formula	symmetry	case	functional	remark	surface energy γ [J m-2]
La2SnO	P4/nmm, #129	(100) surface, film 9.4 angstroms in thickness	r2SCAN	-	0.98
CoCuInBi	Pmc21, #26	(010) surface, film 16.4 angstroms in thickness	HSE06	doubtful: it includes the strain energy of another functional's geometry	0.38
RuIr4	I4/m, #87	(100) surface, film 12.1 angstroms in thickness	PBEsol	-	3.76
TiTaMo3	Fmm2, #42	(010) surface, film 9.1 angstroms in thickness	HSE06	doubtful: it includes the strain energy of another functional's geometry	2.71
NiAu2	C2/m, #12	(001) surface, film 6.7 angstroms in thickness	HISS	doubtful: it includes the strain energy of another functional's geometry	0.93
KHI2	I4/mcm, #140	(100) surface, film 11.8 angstroms in thickness	r2SCAN	-	0.10
NiCu	P63/mmc	(10-10) surface, 8.6 Å film	LDA	doubtful: it includes the strain energy of another functional's geometry	2.61
Sc2CrF8	C2/m, #12	(110) surface, film 10.2 angstroms in thickness	PBEsol	-	0.58
Sc4ZrZn	P4/mmm	(110) surface, 4.5 Å film	vdW-DF-C09	doubtful: it includes the strain energy of another functional's geometry	1.50
AgBi2S3F	P21/m, #11	(010) surface, film 7.9 angstroms in thickness	PBEsol	-	0.39
TiTaMn	I4mm, #107	(110) surface, film 10.7 angstroms in thickness	HSE06	doubtful: it includes the strain energy of another functional's geometry	2.71
LiBa2CuP2	P-6m2, #187	(11-20) surface, film 4.3 angstroms in thickness	SevenNet-l3i5 (machine-learned potential)	-	0.49